{"formula": "gas-phase reaction SnH3(NEtMe) → SnH2 + HNEtMe", "xc": "PBE0-D3(BJ)", "absolute value of the TS imaginary frequency [1/cm]": 1324, "breaking Sn-H bond length in the transition state [Å]": 1.771, "breaking Sn-N bond length in the transition state [Å]": 2.168, "r‡(N···H), forming [Å]": 1.637}
{"formula": "gas-phase reaction Ti(OEt)4 + H2 → TiH(OEt)3 + EtOH", "xc": "PBE0-D3(BJ)", "absolute value of the TS imaginary frequency [1/cm]": 1104, "length of the cleaving H-H bond at the saddle point [Å]": 1.007, "breaking Ti-O bond length in the transition state [Å]": 2.044, "r‡(O···H), forming [Å]": 1.238, "r‡(Ti···H), forming [Å]": 1.936}
{"formula": "gas-phase reaction La(OiPr)3 → La(OH)(OiPr)2 + propene", "xc": "PBE0-D3(BJ)", "absolute value of the TS imaginary frequency [1/cm]": 1104, "breaking C-H bond length in the transition state [Å]": 1.656, "breaking O-C bond length in the transition state [Å]": 1.576, "r‡(O···H), forming [Å]": 1.089}
{"formula": "gas-phase reaction B(OEt)3 → B(OH)(OEt)2 + C2H4", "xc": "PBE0-D3(BJ)", "absolute value of the TS imaginary frequency [1/cm]": 1858, "breaking C-H bond length in the transition state [Å]": 1.355, "breaking O-C bond length in the transition state [Å]": 1.978, "r‡(O···H), forming [Å]": 1.306}
{"formula": "gas-phase reaction TiCl3(OtBu) → TiCl3(OH) + Me2C=CH2", "xc": "PBE0-D3(BJ)", "absolute value of the TS imaginary frequency [1/cm]": 286, "breaking C-H bond length in the transition state [Å]": 1.142, "breaking O-C bond length in the transition state [Å]": 2.699, "r‡(O···H), forming [Å]": 1.797}
{"formula": "gas-phase reaction As(NiPr2)3 → As(NHiPr)(NiPr2)2 + propene", "xc": "PBE0-D3(BJ)", "absolute value of the TS imaginary frequency [1/cm]": 956, "breaking C-H bond length in the transition state [Å]": 1.699, "breaking N-C bond length in the transition state [Å]": 1.573, "r‡(N···H), forming [Å]": 1.133}
{"formula": "the gas-phase reaction SiH2(NHtBu)2 + HF → SiHF(NHtBu)2 + H2", "xc": "PBE0-D3(BJ)", "absolute value of the TS imaginary frequency [1/cm]": 912, "breaking F-H bond length in the transition state [Å]": 1.228, "breaking Si-H bond length in the transition state [Å]": 1.732, "H-H distance of the forming bond at the TS [Å]": 0.943, "r‡(Si···F), forming [Å]": 2.046}
{"formula": "gas-phase reaction RuHBr2 → RuBr + HBr", "xc": "PBE0-D3(BJ)", "absolute value of the TS imaginary frequency [1/cm]": 618, "breaking Ru-H bond length in the transition state [Å]": 2.656, "breaking Ru-Br bond length in the transition state [Å]": 2.552, "r‡(Br···H), forming [Å]": 1.446}
{"formula": "gas-phase reaction Al(CH2CHCH2)I2 → AlHI2 + CH2CCH2", "xc": "PBE0-D3(BJ)", "transition-state imaginary frequency, given as a positive number [1/cm]": 637, "C-H bond length in the transition state (breaking bond) [Å]": 1.793, "Al-C bond length in the transition state (breaking bond) [Å]": 2.109, "d(Al–H) at the transition state for the incipient bond [Å]": 1.629}
{"formula": "gas-phase reaction Si(nPr)(NMe2)3 → SiH(NMe2)3 + propene", "xc": "PBE0-D3(BJ)", "absolute value of the TS imaginary frequency [1/cm]": 443, "breaking C-H bond length in the transition state [Å]": 1.845, "breaking Si-C bond length in the transition state [Å]": 2.267, "r‡(Si···H), forming [Å]": 1.576}
{"formula": "the gas-phase reaction Nb(OMe)5 + H2O → Nb(OH)(OMe)4 + MeOH", "xc": "PBE0-D3(BJ)", "absolute value of the TS imaginary frequency [1/cm]": 811, "breaking O-H bond length in the transition state [Å]": 1.188, "breaking Nb-O bond length in the transition state [Å]": 2.183, "r‡(O···H), forming [Å]": 1.222, "r‡(Nb···O), forming [Å]": 2.218}
{"formula": "gas-phase reaction Ir(MeCp)(chd) + HF → IrF(chd) + MeCpH", "case": "chd: 1,3-cyclohexadiene", "xc": "PBE0-D3(BJ)", "absolute value of the TS imaginary frequency [1/cm]": 905, "breaking F-H bond length in the transition state [Å]": 1.192, "breaking Ir-C bond length in the transition state [Å]": 3.009, "r‡(C···H), forming [Å]": 1.338, "r‡(Ir···F), forming [Å]": 2.145}
{"formula": "gas-phase reaction ReO3Me + H2O → ReO3(OH) + CH4", "xc": "PBE0-D3(BJ)", "absolute value of the TS imaginary frequency [1/cm]": 1337, "breaking O-H bond length in the transition state [Å]": 1.186, "breaking Re-C bond length in the transition state [Å]": 2.382, "r‡(C···H), forming [Å]": 1.401, "r‡(Re···O), forming [Å]": 2.076}
{"formula": "gas-phase reaction ZnMe(OEt) → ZnHMe + MeCHO", "xc": "PBE0-D3(BJ)", "absolute value of the TS imaginary frequency [1/cm]": 505, "breaking C-H bond length in the transition state [Å]": 1.701, "breaking Zn-O bond length in the transition state [Å]": 2.068, "r‡(Zn···H), forming [Å]": 1.636}
{"formula": "the gas-phase reaction GeMe3(NHMe) → GeHMe3 + HN=CH2", "xc": "PBE0-D3(BJ)", "absolute value of the TS imaginary frequency [1/cm]": 754, "breaking C-H bond length in the transition state [Å]": 1.348, "breaking Ge-N bond length in the transition state [Å]": 2.342, "r‡(Ge···H), forming [Å]": 1.764}
{"formula": "gas-phase reaction WHCl3 → WCl2 + HCl", "xc": "PBE0-D3(BJ)", "absolute value of the TS imaginary frequency [1/cm]": 450, "breaking W-H bond length in the transition state [Å]": 2.548, "breaking W-Cl bond length in the transition state [Å]": 2.573, "r‡(Cl···H), forming [Å]": 1.310}
{"formula": "gas-phase reaction ZrCl3(NHiPr) → ZrCl3(NH2) + propene", "xc": "PBE0-D3(BJ)", "absolute value of the TS imaginary frequency [1/cm]": 1261, "breaking C-H bond length in the transition state [Å]": 1.223, "breaking N-C bond length in the transition state [Å]": 2.444, "r‡(N···H), forming [Å]": 1.651}
{"formula": "gas-phase reaction Zn(C2H5)Cl → ZnHCl + C2H4", "xc": "PBE0-D3(BJ)", "transition-state imaginary frequency, given as a positive number [1/cm]": 836, "C-H bond length in the transition state (breaking bond) [Å]": 1.678, "Zn-C bond length in the transition state (breaking bond) [Å]": 2.064, "d(Zn–H) at the transition state for the incipient bond [Å]": 1.663}
{"formula": "the gas-phase reaction Rh(cod)Cp → Rh(cyclo[CH2CH2CHCHCH2CHCHCH]) + CpH", "case": "cod: 1,5-cyclooctadiene", "xc": "PBE0-D3(BJ)", "transition-state imaginary frequency, given as a positive number [1/cm]": 1482, "C-H bond length in the transition state (breaking bond) [Å]": 1.527, "Rh-C bond length in the transition state (breaking bond) [Å]": 2.863, "d(C–H) at the transition state for the incipient bond [Å]": 1.337}
{"formula": "gas-phase reaction SnH3(SH) → SnH2 + H2S", "xc": "PBE0-D3(BJ)", "absolute value of the TS imaginary frequency [1/cm]": 1023, "breaking Sn-H bond length in the transition state [Å]": 1.787, "breaking Sn-S bond length in the transition state [Å]": 2.668, "r‡(S···H), forming [Å]": 1.834}
{"formula": "gas-phase reaction BH2(iPr) → BH3 + propene", "xc": "PBE0-D3(BJ)", "absolute value of the TS imaginary frequency [1/cm]": 70, "breaking C-H bond length in the transition state [Å]": 1.897, "breaking B-C bond length in the transition state [Å]": 1.808, "r‡(B···H), forming [Å]": 1.222}
{"formula": "gas-phase reaction Al(EtCp)Cl2 → Al(CH3)Cl2 + cyclo[C(CH2)CHCHCHCH]", "xc": "PBE0-D3(BJ)", "remark": "a bond opens before this saddle, over an unknown barrier", "transition-state imaginary frequency, given as a positive number [1/cm]": 375, "C···C distance in the TS, breaking bond [Å]": 2.203, "Al-C bond length in the transition state (breaking bond) [Å]": 2.215, "d(Al–C) at the transition state for the incipient bond [Å]": 2.099}
{"formula": "gas-phase reaction PH2(NH2) → PH + NH3", "xc": "PBE0-D3(BJ)", "absolute value of the TS imaginary frequency [1/cm]": 1585, "breaking P-H bond length in the transition state [Å]": 1.591, "breaking P-N bond length in the transition state [Å]": 1.923, "r‡(N···H), forming [Å]": 1.276}
{"formula": "gas-phase reaction SiCl3(OMe) → SiHCl3 + HCHO", "xc": "PBE0-D3(BJ)", "absolute value of the TS imaginary frequency [1/cm]": 483, "breaking C-H bond length in the transition state [Å]": 1.581, "breaking Si-O bond length in the transition state [Å]": 2.078, "r‡(Si···H), forming [Å]": 1.557}